Computed values

rVV10 predicts that TaNbS (tantalum niobium sulfide) (space group No. 11) (2/2 superlattice) has an E_form of -0.66 eV atom⁻¹.
HSE06 gives ordered Sc0.5Al0.25Ga0.25N (space group No. 6) (1/1 superlattice) a calculated band gap Eg of 3.93 eV.
PBEsol predicts that Sr2Ag2PBi (space group P3m1) has an a of 4.631 Å, a c of 8.364 Å, a ρ of 6.744 g cm⁻³, a mean NN distance of 2.884 Å and an average distance between P and its 3 nearest neighbours of 2.676 Å.
SevenNet-l3i5 (machine-learned potential) gives ordered Ba0.5Sr0.5AuP (space group No. 25) (2/2 superlattice) an average volume per atom of 25.3 Å³/atom.
WC gives PdPtSi (palladium platinum silicide) (space group No. 129) (1/1 superlattice) an E_form of -0.65 eV atom⁻¹.
HSE06@PBE predicts that a 2D sheet of ordered AgBr0.5I0.5 (bilayer, one layer rotated by 180°, I at the hollow site) (remark: doubtful) has a CBM depth below vacuum of 4.50 eV.
HSE06+BSE gives ordered Mg2Zn0.5Hg0.5As2 (space group No. 156) (1/1 superlattice) a median of the energy distribution of optical transitions of 2.974 eV.
PBEsol gives ordered Fe2TiSi0.5Ge0.5 (space group No. 123) (3/3 superlattice) an average volume per atom of 11.4 Å³/atom.
PBEsol gives ZrScCu2Si2 (space group P21/m) (1 + 1 superlattice) an E_form of -0.72 eV atom⁻¹.
HSE06 gives PbBa8GeP2 (space group No. 123) (1/1 superlattice) an average volume per atom of 42.0 Å³/atom.
PBEsol gives NiSnN2 (nickel tin nitride) (space group No. 122) an average volume per atom of 12.6 Å³/atom.
EAM (force field) predicts that the Ni-Cu compound Ni3Cu (space group No. 12) has an average volume per atom of 11.1 Å³/atom.